r²SCAN+rVV10//rev-vdW-DF2 gives the reaction Ru(CH2C(CH)CH2)* → Ru* + CH2C(CH)CH2* on Ru(10-15) (remark: the same calculation in rev-vdW-DF2 missed its lab check; the barrier may be too low, as DFT didn't follow the whole path) an activation energy (E_a) relative to the adsorbed reactant state of 0.60 eV. rev-vdW-DF2 gives COOH* → CO₂* + H* on Mo(110) (remark: this method missed its lab check) an activation energy (E_a) relative to the adsorbed reactant state of 0.70 eV. r²SCAN+rVV10//rev-vdW-DF2 predicts that the reaction NH3* → NH2* + H* on Rh(111) precovered with 1.3 (Cp) per nm² (1.57 nm² cell) (remark: the same calculation in rev-vdW-DF2 missed its lab check on clean surfaces' barriers; the slab's lower magnetic state isn't used) has an activation energy (E_a) relative to the adsorbed reactant state of 1.36 eV, an activation barrier for the back reaction starting from separately adsorbed products of 1.39 eV and an apparent activation energy relative to the gas-phase reactant of 0.27 eV. RPBE//rev-vdW-DF2 gives the elementary step *Al(acac)(CH₃)₂ → *Al(CH₃)₂ + *acac on Al₃Sc(111) (Al/Sc-terminated) (acac: acetylacetonate) (remark: an earlier saddle may be higher; the reactant is unbound in this method, so this means little) an activation energy (E_a) relative to the adsorbed reactant state of 0.36 eV.